DFT (r2SCAN) gives cubic Zr2C (space group Fd-3m) a calculated density of 6.16 g/cc, a ΔE vs. competing phases of -3 meV per atom, a cohesive energy of 7.07 eV/atom and a DOS at the Fermi level of 0.29 per eV per atom.
DFT (r2SCAN) predicts that In$_{5}$Pb (space group Cmmm) has a bulk modulus of 42 GPa.
DFT (r2SCAN) predicts that La$_{8}$Ir$_{24}$ZnGa$_{15}$ (space group Cmm2) has a modulus of rigidity (G) of 91 GPa and an elastic modulus of 235 GPa.
DFT (r2SCAN) predicts that BaCaSn (space group Pnma) has a modulus of rigidity (G) of 20 GPa and an elastic modulus of 48 GPa.
hybrid DFT (HSE06) gives Be$_{2}$SnSiAs$_{4}$ (space group I$\bar{4}$) a calculated smallest direct gap of 1.69 eV.
DFT (r2SCAN) predicts that the Tb$_{3}$Au$_{3}$Ga$_{8}$(100) surface (space group Immm) has a work function Φ of 4.27 eV.
DFT (r2SCAN) predicts that the LaMo$_{6}$Se$_{4}$S$_{4}$(001) surface (space group P1) has a surface formation energy of 0.63 J/m2.
r2SCAN+rVV10 predicts that Y$_{3}$CoO$_{6}$ (space group Cmc2$_{1}$) (remark: or more) has a m*$_{e}$ along the heaviest axis of 50 m0 and an effective hole mass m$_{h}$* along the direction of largest mass of 50 m0.
r2SCAN+rVV10 predicts that the (010) surface of MgCd2Te3 (space group Cc) has a surface formation energy of 0.40 J/m2.
DFT (r2SCAN) gives LiCa$_{2}$NiN$_{2}$ (space group Pmmm) a volume of 15.1 Å³ per atom.
r2SCAN+rVV10 gives the Ag$_{2}$BeSnTe$_{4}$(112) surface (space group I$\bar{4}$) (remark: may be polar) a surface formation energy of 0.49 J/m2.
DFT (r2SCAN) predicts that the CaPd$_{2}$Au$_{3}$(30$\bar{3}$1) surface (space group P6/mmm) has a surface formation energy of 1.12 J/m2.
r2SCAN+D4 predicts that BiSbS$_{3}$ (space group Pnma) has a ΔH$_{f}$ of -0.38 eV/atom.
DFT (r2SCAN) predicts that MnIn$_{8}$Ga$_{7}$Al$_{16}$O$_{48}$ (space group C2) has a calculated E$_{gap}$ of 1.20 eV.
DFT (r2SCAN) gives NaCaYCdF8 (space group Pmmm) a volume of 13.1 Å³ per atom.
DFT (r2SCAN) gives the Ba$_{8}$BiRh$_{7}$F$_{40}$(110) surface (space group P$\bar{1}$) (remark: perhaps lowered by a distortion) a surface formation energy of 0.62 J/m2.
r2SCAN+rVV10 gives the ordered Ba$_{0.5}$Sr$_{0.5}$O(10$\bar{1}$4) surface (space group R$\bar{3}$m) an ionization potential of 3.54 eV.
r2SCAN+rVV10 predicts that BiAsSe$_{3}$ (space group R3m) has a magnetic moment of 0.00 Bohr magnetons per atom.
DFT (r2SCAN) predicts that CaZn$_{11}$Ti$_{24}$O$_{60}$ (space group Imm2) has a volume of 13.3 Å³ per atom.
r2SCAN+rVV10 gives the LuIrBr(0001) surface (space group P$\bar{3}$m1) a surface formation energy of 0.11 J/m2.
DFT (r2SCAN) gives YPd5Te (space group P4/mmm) a calculated density of 9.69 g/cc, a ΔE vs. competing phases of 13 meV per atom, a cohesive energy of 4.48 eV/atom and a DOS at the Fermi level of 0.38 per eV per atom.
DFT (r2SCAN) gives Pd4Cu5Sb (space group P-1) a magnetic moment of 0.00 Bohr magnetons per atom.
DFT (r2SCAN) gives Sc$_{5}$SbSe$_{5}$ (space group C2/m) a crystal elongation from the Wulff construction of 1.03, a flatness of the Wulff polyhedron of 1.2, a percentage of total facet area from the dominant form in the equilibrium morphology of 38 %, an average surface energy γ$_{avg}$ of the Wulff particle of 0.469 J/m2, a formation energy of a 5 nm nanoparticle of -1.662 eV/atom and a sphericity of the equilibrium crystal shape of 0.81.
DFT (r2SCAN) gives NdPd₃Si₂ (space group #74) (remark: 4f levels left out) a calculated E$_{gap}$ of 0.00 eV.
DFT (r2SCAN) gives Mg$_{2}$CdTe$_{3}$ (space group Cmc2$_{1}$) a calculated density of 4.40 g/cc, a ΔE vs. competing phases of 2 meV per atom and a cohesive energy of 2.78 eV/atom.
r2SCAN+rVV10 predicts that a neutral Ga vacancy in CuGa2AsTe2 (space group I-4m2) has a M$_{tot}$(with vacancy) − M$_{tot}$(pristine) of 0.00 μB.
DFT (r2SCAN) predicts that the V$_{3}$W$_{3}$B$_{8}$(112) surface (space group Pmm2) has a surface formation energy of 2.49 J/m2.
r2SCAN (on a learned potential's structures, which DFT didn't relax again where its forces were small, with any size correction from that potential's own relaxations) gives ScHfSi$_{2}$ (space group Amm2) (ion: Si, by: vacancy, directions: 1) a V_Si hopping barrier E$_{mig}$ for the easiest percolating pathway of 1.00 eV.
DFT (r2SCAN) predicts that the (111) surface of Fe2CoB2 (space group Cmmm) has a work function Φ of 5.04 eV.
r2SCAN+rVV10 gives a neutral vacant Al site in Al$_{2}$Si$_{2}$O$_{7}$ (space group C2/c) a M$_{tot}$(with vacancy) − M$_{tot}$(pristine) of 3 μB.
DFT (r2SCAN) predicts that a neutral vacant Se site in Bi$_{4}$As$_{2}$Se$_{3}$ (space group P$\bar{3}$m1) has a M$_{tot}$(with vacancy) − M$_{tot}$(pristine) of 0.00 μB.
DFT (r2SCAN) predicts that the (011) surface of Sm2Pd5Cu5 (space group Cmmm) has a surface formation energy of 1.53 J/m2.